Simulation summary

CaNi(AsO4)(OH) (space group P212121) / hybrid DFT (HSE06) / theoretical least direct gap: 4.26 eV
GdYAg2O4 (space group P-3m1) / DFT (r2SCAN) / theoretical least direct gap: 2.89 eV
LaAgP4O12 (space group P2_1/c) / hybrid DFT (HSE06) / theoretical least direct gap: 5.77 eV / theoretical band gap with spin-orbit coupling: 5.70 eV
In2O3 (space group Pnma) / hybrid DFT (HSE06) / theoretical least direct gap: 1.74 eV / theoretical band gap with spin-orbit coupling: 1.68 eV; vs measured: In2O3 (bixbyite, Ia-3): band gap = 2.9 eV; In2O3 (cubic, Ia-3): band gap = 2.8 eV
LiCrAs2O7 (space group C2) / hybrid DFT (HSE06) / theoretical least direct gap: 4.80 eV
CeCr3(BO3)4 (space group R32) / hybrid DFT (HSE06) / theoretical least direct gap: 3.54 eV
Tl2CdSiS4 (space group I-42m) / hybrid DFT (HSE06) / theoretical least direct gap: 1.64 eV / theoretical band gap with spin-orbit coupling: 1.39 eV / theoretical least direct gap with spin-orbit coupling: 1.41 eV
Rb2MoO2F4 (space group Ama2) / hybrid DFT (HSE06) / theoretical least direct gap: 5.16 eV / theoretical band gap with spin-orbit coupling: 5.11 eV
Na3U2TiS6 (space group C2/m) / hybrid DFT (HSE06) / theoretical least direct gap: 0.64 eV
C22H36CoN6O12 (space group P-1) / r2SCAN+rVV10 / theoretical least direct gap: 1.95 eV
Sr2GdPaO6 (space group Fm-3m) / hybrid DFT (HSE06) / theoretical least direct gap: 4.47 eV / theoretical band gap with spin-orbit coupling: 4.11 eV
C12H10CuIN6 (space group P-1) / hybrid DFT (HSE06) / theoretical least direct gap: 2.29 eV / theoretical band gap with spin-orbit coupling: 2.21 eV / theoretical least direct gap with spin-orbit coupling: 2.22 eV